Simulation summary

free-standing SnO2(110) thin film (rutile, P42/mnm, 2 cation layers), pristine surface by r2SCAN+rVV10 (remark: not checked against measurements) -> tensile (+) or compressive (−) surface stress along the cell's 3.20 Å axis 3.61 N/m, surface stress τ transverse to the 3.20 Å unit-cell edge (τ > 0 tensile) 0.04 N/m, magnitude of the surface shear stress along the 3.20 Å cell edge 0.00 N/m